DFT results

Zn2SnO4 [P4122], Ru on Sn's site | HSE | emission width at 300 K (hole capture at charge 0) 0.55 eV
cubic InAl3P4 (indium aluminum phosphide) [P-43m], Mo substitutional on In, ordered alloy | HSE | emission width at 300 K (hole capture at charge 0) 0.28 eV
InAl3As4 [P-43m], B on As's site, an ordered alloy | HSE (remark: not converged with the cell's size) | emission width at 300 K (electron capture at charge -1) 0.29 eV
CuAu-ordered GaAlAs2 [P-4m2], vanadium (V, which isn't a vacancy) on Ga's site, an ordered alloy | HSE (remark: this method missed its lab check on levels) | emission width at 300 K (hole capture at charge -1) 0.24 eV
corundum-type gallium oxide, K substitutional on Ga | HSE | emission width at 300 K (electron capture at charge -1) 0.79 eV
cubic Ga3AlP4 (gallium aluminum phosphide) [P-43m], Li substitutional on Ga, ordered alloy | DD-RSH-CAM (remark: may be too deep) | emission width at 300 K (electron capture at charge -1) 0.35 eV
InAlP2 [P-4m2], Au on In's site | HSE | emission width at 300 K (hole capture at charge -2) 0.23 eV
cubic MgZn3Se4 (magnesium zinc selenide) [P-43m], P substitutional on Mg, ordered alloy | HSE | emission width at 300 K (hole capture at charge 0) 0.54 eV
ferroelectric lithium tantalate, Pd substitutional on Ta | DD-RSH-CAM (remark: a charge may not be stable) | emission width at 300 K (hole capture at charge -2) 0.79 eV
zinc-blende AlP [F-43m], I on P's site | DD-RSH-CAM (remark: a charge may not be stable) | emission width at 300 K (hole capture at charge +1) 0.31 eV
cubic Mg3CdTe4 (magnesium cadmium telluride) [P-43m], Sn substitutional on Cd, ordered alloy | DD-RSH-CAM | emission width at 300 K (electron capture at charge +1) 0.37 eV
YAl3N4 [Cm], Rh on Y's site, an ordered alloy | HSE | emission width at 300 K (electron capture at charge +1) 0.54 eV
B-niobium pentoxide [C2/c], Co substitutional on Nb | DD-RSH-CAM (remark: this method missed its lab check on levels) | emission width at 300 K (electron capture at charge -1) 0.75 eV
tetragonal MgZnSe2 (magnesium zinc selenide) [P-4m2], Bi substitutional on Mg, ordered alloy | HSE (remark: a lower state may be missing) | emission width at 300 K (hole capture at charge 0) 0.49 eV
rutile SnO2 [P42/mnm], Pt on Sn's site | DD-RSH-CAM (remark: a charge may not be stable) | emission width at 300 K (electron capture at charge +1) 0.66 eV
tetragonal PbTiO3 [P4mm], interstitial Mn | DD-RSH-CAM (remark: a lower state may be missing; this method missed its lab check on levels) | emission width at 300 K (hole capture at charge +2) 0.48 eV